ωB97M-V//PBE0-D3(BJ) gives the gas-phase reaction [InH2Br]2 → 2 InH2Br (remark: not checked against measurements) an enthalpy of dissociation at 298 K of 120.1 kJ mol⁻¹, a free energy change ΔG for the reaction at 298 K, 1 bar of 73 kJ mol⁻¹, a free energy change ΔG for the reaction at 500 K, 1 bar of 40 kJ mol⁻¹ and a free energy change ΔG for the reaction at 700 K, 1 bar of 8 kJ mol⁻¹.